Computed values

The point defect Ruᵢ in Si (charge +1, spin 1/2, about D2d symmetry, nucleus: Si with 4 Si at 2.36 Å, 6.11 Å from the atom with the most spin, mean of 8 alike) was studied in r²SCAN on HSE06 geometries, where its ∫(ρ↑ − ρ↓) dV over the atom's Voronoi cell equals 0.005 electrons.
Within PBEsol on HSE06 geometries, Sc on Si's site in alpha-quartz SiO2 (P3221) (charge 0, spin 1/2, about C1 symmetry, nucleus: Sc with 4 O at 1.89 to 2.11 Å, part of the defect, 2.11 Å from the atom with the most spin) (remark: HSE06, which gave the structure, may spread the hole too far) is found to have a ∫(ρ↑ − ρ↓) dV over the atom's Voronoi cell of -0.018 electrons.
A C_Si-V_Si pair in zinc-blende Si₀.₅Ge₀.₅ (an ordered alloy, charge -1, spin 1/2, about Cs symmetry, nucleus: Ge with 1 C at 2.09 Å and 2 Si at 2.50 to 2.51 Å, 3.53 Å from the atom with the most spin) was studied in PBEsol on HSE06 geometries (remark: the ground state is unsure; may be spin-contaminated), where its ∫(ρ↑ − ρ↓) dV over the atom's Voronoi cell equals -0.011 electrons.
Within PBEsol on HSE06 geometries, a B_Si-Oᵢ pair in 4H-SiC (4H polytype, charge 0, spin 1/2, on the hexagonal site of Si, about C1 symmetry, nucleus: Si with 4 C at 1.86 to 1.91 Å, 1.86 Å from the atom with the most spin) is found to have a ∫(ρ↑ − ρ↓) dV over the atom's Voronoi cell of 0.000 electrons.
Within r²SCAN on HSE06 geometries, the point defect Ruᵢ in monoclinic HfO₂ (P2₁/c, no. 14) (charge +1, spin 1/2, about Ci symmetry, nucleus: Hf with 7 O at 2.03 to 2.28 Å, 4.72 Å from the atom with the most spin, mean of 2 alike) is found to have a ∫(ρ↑ − ρ↓) dV over the atom's Voronoi cell of 0.007 electrons.
Within HSE06, P on N's site next to interstitial F in wurtzite GaN (P63mc) (charge 0, spin 1/2, about Cs symmetry, nucleus: P with 1 F at 2.07 Å and 4 Ga at 2.25 to 2.35 Å, part of the defect and with the most spin) (remark: this charge is never the stable one) is found to have a ∫(ρ↑ − ρ↓) dV over the atom's Voronoi cell of 0.403 electrons, a local s-channel spin population (PAW-sphere projection) of 0.013 electrons, an atomic p spin population ρ_p (PAW sphere) of 0.253 electrons and an integrated d spin density inside the atomic PAW sphere of 0.017 electrons.
P on N's site in β-Si3N4 (P63/m) (charge -1, spin 1/2, on the N site with 3 Si at a mean 1.74 Å, about C1 symmetry, nucleus: Si with 4 N at 1.73 to 1.75 Å, 3.16 Å from the atom with the most spin) was studied in DD-PBE0 on HSE06 geometries (remark: this charge is never the stable one), where its ∫(ρ↑ − ρ↓) dV over the atom's Voronoi cell equals 0.021 electrons.
Within PBEsol on HSE06 geometries, the point defect C_O in monoclinic ordered Hf₀.₅Zr₀.₅O₂ (Pc, no. 7) (polar orthorhombic phase, Hf and Zr in alternate (001) planes, charge +3, spin 1/2, on the O site with 2 Hf and 2 Zr at a mean 2.19 Å, about C1 symmetry, nucleus: Hf with 6 O at 2.03 to 2.29 Å and 1 C at 2.26 Å, 2.26 Å from the atom with the most spin) is found to have a ∫(ρ↑ − ρ↓) dV over the atom's Voronoi cell of 0.075 electrons.